DFT results

With DFT-PBEsol, we obtain for YAlN2 [P3m1] (-2.4% biaxial strain in the (0001) plane, other dimensions held) a hole mass (harmonic mean over directions) of 1.269 m_e, an energy relative to the unstrained cell of 16.86 meV/atom and a mean in-plane stress, positive in tension of -7.900 GPa.